Calculated properties

We ran r²SCAN on an interstitial Fe atom (Fe_i) in NiGe64 [R-3m, #166] and found that its binding energy of one added Fe atom is -2.37 eV, its volume that one added Fe atom takes up is 13.9 Å³ and its change of the cell's net moment with one Fe atom added is 2.14 μB.